When Ti₄FeCo₅ intermetallic (#123) is calculated with DFT-r2SCAN, the interband part of Im ε(ω) at a photon energy of 3 eV is 28 and the interband part of Im ε(ω) at a photon energy of 5 eV is 8.2.

When Sr₆AgZn₅ intermetallic (#65) is calculated with DFT-r2SCAN, the interband part of Im ε(ω) at a photon energy of 0.5 eV is 63, the interband part of Im ε(ω) at a photon energy of 0.75 eV is 38, the interband part of Im ε(ω) at a photon energy of 1 eV is 19, the interband part of Im ε(ω) at a photon energy of 1.25 eV is 10, the interband part of Im ε(ω) at a photon energy of 1.5 eV is 6.7 and the interband part of Im ε(ω) at a photon energy of 2 eV is 8.7.

When Ag2Au (Cmcm) is calculated with DFT-r2SCAN, the interband part of Im ε(ω) at a photon energy of 0.5 eV is 103, the interband part of Im ε(ω) at a photon energy of 0.75 eV is 31, the interband part of Im ε(ω) at a photon energy of 1 eV is 12, the interband part of Im ε(ω) at a photon energy of 1.25 eV is 6.3, the interband part of Im ε(ω) at a photon energy of 1.5 eV is 4.4 and the interband part of Im ε(ω) at a photon energy of 2 eV is 3.0.

When La₄PdGe₂ (lanthanum palladium germanide) (#122) is calculated with DFT-r2SCAN, the interband part of Im ε(ω) at a photon energy of 3 eV is 12 and the interband part of Im ε(ω) at a photon energy of 5 eV is 7.4.

When GaAl₂ intermetallic (#62) is calculated with DFT-r2SCAN, the interband part of Im ε(ω) at a photon energy of 0.5 eV is 221, the interband part of Im ε(ω) at a photon energy of 0.75 eV is 77, the interband part of Im ε(ω) at a photon energy of 1 eV is 39, the interband part of Im ε(ω) at a photon energy of 1.25 eV is 38, the interband part of Im ε(ω) at a photon energy of 1.5 eV is 42 and the interband part of Im ε(ω) at a photon energy of 2 eV is 24.

When Ta6C3N (R3) is calculated with DFT-r2SCAN, the interband part of Im ε(ω) at a photon energy of 0.5 eV is 38, the interband part of Im ε(ω) at a photon energy of 0.75 eV is 28, the interband part of Im ε(ω) at a photon energy of 1 eV is 29, the interband part of Im ε(ω) at a photon energy of 1.25 eV is 32, the interband part of Im ε(ω) at a photon energy of 1.5 eV is 29 and the interband part of Im ε(ω) at a photon energy of 2 eV is 22.

When ScCu2Ga2 (Immm) is calculated with DFT-r2SCAN, the interband part of Im ε(ω) at a photon energy of 3 eV is 13 and the interband part of Im ε(ω) at a photon energy of 5 eV is 9.4.

When Rh₄B₃ (rhodium boride) (#166) is calculated with DFT-r2SCAN, the interband part of Im ε(ω) at a photon energy of 0.5 eV is 57, the interband part of Im ε(ω) at a photon energy of 0.75 eV is 21, the interband part of Im ε(ω) at a photon energy of 1 eV is 25, the interband part of Im ε(ω) at a photon energy of 1.25 eV is 28, the interband part of Im ε(ω) at a photon energy of 1.5 eV is 25 and the interband part of Im ε(ω) at a photon energy of 2 eV is 17.

When LaPd8Ga4 (I4/mmm) is calculated with DFT-r2SCAN, the interband part of Im ε(ω) at a photon energy of 3 eV is 12 and the interband part of Im ε(ω) at a photon energy of 5 eV is 6.4.

We ran DFT-r2SCAN on Rh₄Pt₂Sn₂B (rhodium platinum tin boride) (#139) and found that its interband part of Im ε(ω) at a photon energy of 0.5 eV is 22, its interband part of Im ε(ω) at a photon energy of 0.75 eV is 19, its interband part of Im ε(ω) at a photon energy of 1 eV is 21, its interband part of Im ε(ω) at a photon energy of 1.25 eV is 40, its interband part of Im ε(ω) at a photon energy of 1.5 eV is 64 and its interband part of Im ε(ω) at a photon energy of 2 eV is 33.

We ran DFT-r2SCAN on Y2C2Te (C2/c) and found that its interband part of Im ε(ω) at a photon energy of 0.5 eV is 27, its interband part of Im ε(ω) at a photon energy of 0.75 eV is 37, its interband part of Im ε(ω) at a photon energy of 1 eV is 24, its interband part of Im ε(ω) at a photon energy of 1.25 eV is 10, its interband part of Im ε(ω) at a photon energy of 1.5 eV is 7.1 and its interband part of Im ε(ω) at a photon energy of 2 eV is 4.3.

When Mg₅Ag₄ intermetallic (#193) is calculated with DFT-r2SCAN, the interband part of Im ε(ω) at a photon energy of 3 eV is 5.5 and the interband part of Im ε(ω) at a photon energy of 5 eV is 1.6.

We ran DFT-r2SCAN on LaPt₃Ge (lanthanum platinum germanide) (#99) and found that its interband part of Im ε(ω) at a photon energy of 0.5 eV is 26, its interband part of Im ε(ω) at a photon energy of 0.75 eV is 30, its interband part of Im ε(ω) at a photon energy of 1 eV is 37, its interband part of Im ε(ω) at a photon energy of 1.25 eV is 35, its interband part of Im ε(ω) at a photon energy of 1.5 eV is 35 and its interband part of Im ε(ω) at a photon energy of 2 eV is 17.

When DyCu₂Ge₂ (dysprosium copper germanide) (#139) is calculated with DFT-r2SCAN, the interband part of Im ε(ω) at a photon energy of 3 eV is 13 and the interband part of Im ε(ω) at a photon energy of 5 eV is 10.

We ran DFT-r2SCAN on Zr₄Bi₃ intermetallic (#220) and found that its interband part of Im ε(ω) at a photon energy of 0.5 eV is 71, its interband part of Im ε(ω) at a photon energy of 0.75 eV is 44, its interband part of Im ε(ω) at a photon energy of 1 eV is 27, its interband part of Im ε(ω) at a photon energy of 1.25 eV is 21, its interband part of Im ε(ω) at a photon energy of 1.5 eV is 18 and its interband part of Im ε(ω) at a photon energy of 2 eV is 15.

We ran DFT-r2SCAN on CaRhAu (Imma) and found that its interband part of Im ε(ω) at a photon energy of 3 eV is 9.5 and its interband part of Im ε(ω) at a photon energy of 5 eV is 4.5.

When SrCa₂Cu₆ intermetallic (#191) is calculated with DFT-r2SCAN, the interband part of Im ε(ω) at a photon energy of 3 eV is 8.3 and the interband part of Im ε(ω) at a photon energy of 5 eV is 3.3.

When Ni₂AsSe₃ (#164) is calculated with r2SCAN+rVV10, the interband part of Im ε(ω) at a photon energy of 3 eV is 10 and the interband part of Im ε(ω) at a photon energy of 5 eV is 4.9.

We ran DFT-r2SCAN on HfZrCoIr intermetallic (#216) and found that its interband part of Im ε(ω) at a photon energy of 0.5 eV is 48, its interband part of Im ε(ω) at a photon energy of 0.75 eV is 38, its interband part of Im ε(ω) at a photon energy of 1 eV is 26, its interband part of Im ε(ω) at a photon energy of 1.25 eV is 22, its interband part of Im ε(ω) at a photon energy of 1.5 eV is 16 and its interband part of Im ε(ω) at a photon energy of 2 eV is 14.

We ran DFT-r2SCAN on Sr2Ag2Sn (C2/c) and found that its interband part of Im ε(ω) at a photon energy of 3 eV is 7.0 and its interband part of Im ε(ω) at a photon energy of 5 eV is 4.0.

We ran DFT-r2SCAN on Y₃Ga₂ intermetallic (#127) and found that its interband part of Im ε(ω) at a photon energy of 3 eV is 7.0 and its interband part of Im ε(ω) at a photon energy of 5 eV is 9.2.

When K6HgO2 (P-31m) is calculated with r2SCAN+rVV10, the interband part of Im ε(ω) at a photon energy of 3 eV is 1.4 and the interband part of Im ε(ω) at a photon energy of 5 eV is 2.2.

When ScNiAuZn intermetallic (#216) is calculated with DFT-r2SCAN, the interband part of Im ε(ω) at a photon energy of 3 eV is 8.2 and the interband part of Im ε(ω) at a photon energy of 5 eV is 5.0.

We ran DFT-r2SCAN on Sr₂Mg₁₂Al₇ intermetallic (#147) and found that its interband part of Im ε(ω) at a photon energy of 0.5 eV is 53, its interband part of Im ε(ω) at a photon energy of 0.75 eV is 36, its interband part of Im ε(ω) at a photon energy of 1 eV is 48, its interband part of Im ε(ω) at a photon energy of 1.25 eV is 48, its interband part of Im ε(ω) at a photon energy of 1.5 eV is 48 and its interband part of Im ε(ω) at a photon energy of 2 eV is 30.

We ran DFT-r2SCAN on Ga₄Al₂Sn intermetallic (#2) and found that its interband part of Im ε(ω) at a photon energy of 3 eV is 7.7 and its interband part of Im ε(ω) at a photon energy of 5 eV is 1.6.

When CsK2Pt3P2 (R-3m) is calculated with r2SCAN+rVV10, the interband part of Im ε(ω) at a photon energy of 3 eV is 5.6 and the interband part of Im ε(ω) at a photon energy of 5 eV is 4.6.

When Y₃PdIn₂Al₃ intermetallic (#189) is calculated with DFT-r2SCAN, the interband part of Im ε(ω) at a photon energy of 3 eV is 13 and the interband part of Im ε(ω) at a photon energy of 5 eV is 7.7.

When Li2FeRh3O8 (R-3m) is calculated with r2SCAN+U, the interband part of Im ε(ω) at a photon energy of 3 eV is 2.5 and the interband part of Im ε(ω) at a photon energy of 5 eV is 4.3.

We ran DFT-r2SCAN on MgRhZn intermetallic (#74) and found that its interband part of Im ε(ω) at a photon energy of 0.5 eV is 47, its interband part of Im ε(ω) at a photon energy of 0.75 eV is 37, its interband part of Im ε(ω) at a photon energy of 1 eV is 27, its interband part of Im ε(ω) at a photon energy of 1.25 eV is 18, its interband part of Im ε(ω) at a photon energy of 1.5 eV is 16 and its interband part of Im ε(ω) at a photon energy of 2 eV is 12.

We ran DFT-r2SCAN on Zr₃Rh₂PtZn₃ intermetallic (#189) and found that its interband part of Im ε(ω) at a photon energy of 3 eV is 16 and its interband part of Im ε(ω) at a photon energy of 5 eV is 9.6.

We ran r2SCAN+rVV10 on Ca₅Sb₃O (#140) and found that its interband part of Im ε(ω) at a photon energy of 3 eV is 12 and its interband part of Im ε(ω) at a photon energy of 5 eV is 7.5.

When Pt₂InSn₂ intermetallic (#194) is calculated with DFT-r2SCAN, the interband part of Im ε(ω) at a photon energy of 0.5 eV is 45, the interband part of Im ε(ω) at a photon energy of 0.75 eV is 46, the interband part of Im ε(ω) at a photon energy of 1 eV is 35, the interband part of Im ε(ω) at a photon energy of 1.25 eV is 23, the interband part of Im ε(ω) at a photon energy of 1.5 eV is 17 and the interband part of Im ε(ω) at a photon energy of 2 eV is 15.